Calculated properties

When Sc2Ge2O7 (Fd-3m) is calculated with HSE06 hybrid DFT, the theoretical bandgap is 5.6 eV. We ran HSE06 hybrid DFT on ordered ZnSn0.5Si0.5N2 (I-4) and found that its theoretical smallest direct gap is 2.91 eV, its calculated density is 5.89 g/cm³ and its energy above the convex hull of competing phases is 42 meV/atom.